1. O diffusion along the coincidence interface of Ir(111) with bcc Ta(110), matched at 6:5 surface cells, rotated by 19.5°, Ta strained by 0.8% and -1.3%: GGA-PBEsol (remark: the same calculation in r2SCAN missed its lab check; an idealized interface; the defect probably lies lower away from the interface) energy of interstitial O above the most favourable O configuration there 0.00 eV
2. low-density non-crystalline InGaZnO4 (mass density 4.75 g/cm³), In atom (neighbours O at 2.06, 2.07, 2.13, 2.25, 2.28 and 2.31 Å; nearest metal Ga at 3.01 Å; 6.8 Å from the defect) at an O vacancy holding one H (charge 0; as H on metal; the missing O was bonded to 3 In; nearest metals In at 2.2 Å, In at 2.3 Å, In at 2.4 Å, Zn at 3.2 Å and In at 3.7 Å): r²SCAN (remark: a learned potential made the glass; it may ionize in a larger cell; this form is never the stable one in HSE06) s-projected atomic spin population (PAW sphere) 0.004 electrons, α minus β p-electron population in the atom's PAW sphere 0.001 electrons, on-site d spin population (PAW sphere) 0.000 electrons
3. (111)-oriented aluminum with 1.2 × 10¹⁴ fluorine atoms/cm² added to its bare surface, recoil ejection of F from the surface, kick along the outward normal to the F atom, which has 1 F-Al bond to the surface and is outermost, 0.83 nm² cell at 0 K: r2SCAN molecular dynamics (remark: not checked against measurements) est. post-escape outward K.E. of F (recoil energy 7.667 eV) 1.83 eV
4. elementary step Ru(dmpd)2* → Ru(CH3C(CH)CHC(CH2)CH3)(dmpd)* + H* on CO-precovered Ru(10-15) (5.9 CO/nm²), 1.69 nm² cell, dmpd: 2,4-dimethylpentadienyl: harmonic transition-state theory on RPBE//rev-vdW-DF2 (remark: any barrier to entering the layer is left out; may be too fast, as any rise to the separated fragments isn't counted) log10 of the reactive sticking coefficient at 300 °C, neglecting site blocking by the layer -17.1
5. o-HfO2 [Pca21, orthorhombic], Sr on the Hf site adjacent to N on the O site, charge +1, at a 3-fold site of O, C1 symmetry: r²SCAN (remark: the structure may be metastable in r2SCAN) average distance between the defect N atom and 2 neighboring O atoms 1.472 angstrom, net integrated spin magnetization 0 Bohr magnetons
6. a single Ni adatom at a B step (with a triangular microfacet) of Pt(111): transition-state theory on PBEsol (remark: the same calculation in r2SCAN+rVV10 missed its lab check on barriers) k_edge per path for hopping along the step foot (T = 25 °C) 560000 s⁻¹, k_edge per path for hopping along the step foot (T = 100 °C) 1.2e+07 s⁻¹, k_edge per path for hopping along the step foot (T = 250 °C) 3.8e+08 s⁻¹, k_edge per path for hopping along the step foot (T = 400 °C) 2.6e+09 s⁻¹
7. thermal (non-plasma) ALD of Cu onto Cu(111) with sequential Cu(hfac)2 and (CH3)3CNH2 exposures, Cu(hfac)2 first, doses: 10 Pa for 2 s then 100 Pa for 10 s, with 5 s purges, hfac: hexafluoroacetylacetonate: a mean-field microkinetic model on rev-vdW-DF2 (worse than guessing on published processes) (remark: this model missed its lab check; the precursor already loosens a ligand as it lands; the model has no sink for the precursor's carbon, so any that stays limits growth; no growth of Cu, with solid C favoured; that may be false, as this functional puts deposition too far uphill) net per-cycle Cu growth at 100 °C 0.00 atoms/nm², net per-cycle Cu growth at 200 °C 0.00 atoms/nm², net per-cycle Cu growth at 300 °C 0.00 atoms/nm², net per-cycle Cu growth at 400 °C 0.00 atoms/nm²
8. SiH2CH3 adsorbed on Si-terminated MnP-type RhSi(011) (axes b < a < c) precovered with 8.8 CH3 per nm², 1.58 nm² cell: rev-vdW-DF2 (remark: the layer rearranges into a lower form than its reference; the search may have missed a lower arrangement of the layer) shortest interfacial Si–Rh bond, adsorbate Si to surface Rh 2.40 angstrom, shortest bond between an Si atom of the adsorbate and an Si atom of the surface 2.87 angstrom, shortest interfacial H–Rh bond, adsorbate H to surface Rh 1.69 angstrom, internal C-H bond length of the adsorbate 1.10 angstrom, internal C-Si bond length of the adsorbate 1.90 angstrom, longest Si–H bond in the adsorbed species 1.67 angstrom